Calculated properties

Calculations on Sc4ZrC4 (I4/m) with DFT-PBEsol (remark: without LO-TO splitting) yield a highest-frequency Γ mode without LO–TO splitting of 554 cm^-1. Calculations on BeCdSn2SbAs3 (Cm, no. 8) (-1.2% biaxial strain in the (001) plane) with DFT (r2SCAN) yield a lowest optical-branch frequency at the BZ center (negative for an imaginary mode) of 54.40 cm^-1. Calculations on ordered Ba0.5Sr0.5In0.25Ga0.75Al (I4mm, no. 107) with DFT-PBEsol yield a volume of 26.5 Å3/atom. With hybrid DFT (HSE06), we obtain for hafnium platinum silicide (HfPtSi) (F-43m, no. 216) (at 7.5 GPa) a computed E_gap of 1.93 eV. Calculations on Ca4PI5 (C2/m, no. 12) with hybrid DFT (HSE06) yield a computed E_gap of 3.00 eV. With DFT (r2SCAN), we obtain for ordered In0.5Ga0.5 (P4/mmm, no. 123) a volume of 22.2 Å3/atom. With DFT-PBEsol, we obtain for PtZn2 intermetallic (I4/mmm, no. 139) an E_f of -0.33 eV atom⁻¹. With SevenNet-l3i5 (machine-learned potential), we obtain for LaYOs2Ge2Si4 (Amm2, no. 38) an E_f of -0.57 eV atom⁻¹. Calculations on MgCl2 (magnesium chloride) (I-42d, no. 122) with DFT-PBEsol yield a ρ of 1.709 g/cc and a mean nearest-neighbour (NN) spacing of 2.347 Å. When MgCl2 (hexagonal, R-3m) is measured, the density is 2320 kg/m³ (298 K). With PET-OMat-S (machine-learned potential), we obtain for Al2CO (aluminum monoxycarbide) (R-3m, no. 166) (+0.75% biaxial strain in the (10-10) plane) a κl,avg (300 K) of 9.665 W/m·K, an in-plane (⊥ c) lattice thermal conductivity at 300 K of 10.33 W/m·K, a lattice thermal conductivity in the c direction at 300 K of 8.335 W/m·K and a mean κ_lat of the monoisotopic crystal at T = 300 K of 9.674 W/m·K. With DFT-PBEsol, we obtain for tin lead silicide (Sn2Pb3Si3) (Cmm2, no. 35) an E_f of 0.32 eV atom⁻¹. Calculations on PtAg2In intermetallic (I-4m2, no. 119) with DFT-PBEsol (remark: doubtful: it relaxed to a cell whose proportions differ from the given one's by over 8%) yield a density of states N(E) averaged over approximately EF ± 0.2 eV of 0.354 states/eV per atom, a Fermi velocity averaged over the Fermi surface of 9.505 10⁵ m/s, a G_Hill of 32.97 GPa, an E_VRH of 91.85 GPa, a C11 of 173.3 GPa and a C12 of 115.2 GPa.